gas-phase addition pathway from Ta((CH3)3CN)(N(CH3)2)3 + NH3 to Ta((CH3)3CNH)(N(CH3)2)3(NH2) by ωB97X-D3(BJ) => Hirshfeld charge q_Ta in reactant 1 0.67 e, bond distance d(H–N) (reactant 2, reacting bond) 1.01 Å, Mayer bond order in reactant 2 of the H–N bond involved in the reaction 1.00